## stishovite (silica), (100) surface, 10.5 Å thick film
DFT (PBEsol) results
surface energy: 1.29 J/m2
experiment: SiO2 (phase not stated): mean surface energy = 0.307 J/m² (silica)

## Ta4W3Mo4 intermetallic (C2/m, No. 12), (110) surface, 4.4 Å thick film
r2SCAN+SOC results
remark: doubtful: it includes the strain energy of another functional's geometry
surface energy: 3.12 J/m2

## Li2RaSiS4 (I-42m), (100) surface, 9.9 Å film
PET-MAD-S 1.6 (machine-learned potential) results
surface energy: 0.50 J/m2

## sodium indium oxide (Na5InO4) (Pmmn, No. 59), (100) surface, 11.0 Å thick film
r2SCAN+rVV10 results
remark: doubtful: it includes the strain energy of another functional's geometry
surface energy: 1.00 J/m2

## RhPd5 (P4/mmm), (101) surface, 10.6 Å film
MS-B86bl results
remark: doubtful: it includes the strain energy of another functional's geometry
surface energy: 1.84 J/m2

## Pt2Pd3Zn2 intermetallic (C2/m, No. 12), (100) surface, 13.1 Å thick film
MACE-MPA-0 (machine-learned potential) results
surface energy: 1.55 J/m2

## lanthanum cobalt nickel arsenide (LaCoNiAs2) (I-4m2, No. 119), (100) surface, 6.1 Å thick film
HISS results
remark: doubtful: it includes the strain energy of another functional's geometry
surface energy: 1.19 J/m2

## (010) GePtTe surface (Pca21, No. 29), 12.6 Å thick film
TPSS results
remark: doubtful: it includes the strain energy of another functional's geometry
surface energy: 0.55 J/m2

## WPt12 (Im-3), (001) surface, 7.4 Å film
MACE-MPA-0 (machine-learned potential) results
surface energy: 1.86 J/m2

## strontium yttrium copper sulfide (SrYCuS3) (P21/m, No. 11), (010) surface, 7.7 Å thick film
HISS results
remark: doubtful: it includes the strain energy of another functional's geometry
surface energy: 0.85 J/m2

## Fe5Ni7 intermetallic (C2/m, No. 12), (100) surface, 5.3 Å thick film
MACE-MPA-0 (machine-learned potential) results
surface energy: 2.42 J/m2

## TiCoPtGa intermetallic (I-4m2, No. 119), (100) surface, 9.6 Å thick film
DFT-LDA results
remark: doubtful: it includes the strain energy of another functional's geometry
surface energy: 2.54 J/m2